* trigonal NiSe in P-3m1, neutral selenium-site vacancy (VSe), 36-atom cell: HSE12s density of states N(E) averaged over approximately EF ± 0.4 eV 0.545 states/eV per atom
* orthorhombic NbMoTi2O8 in C222: GGA-PBEsol density of states N(E) averaged over approximately EF ± 0.4 eV 0.445 states/eV per atom, degree of spin polarisation around EF 49.28 %, largest local spin magnetic moment μ_spin 1.545 Bohr magnetons